Sn₃Ge₅ (No. 8) by PET-MAD-S 1.6 (machine-learned potential) => ΔHf 0.1 eV atom⁻¹
Hf₃Si₂ (No. 127), biaxially strained by -1% in the (001) plane by WC => computed Eg 0.0 eV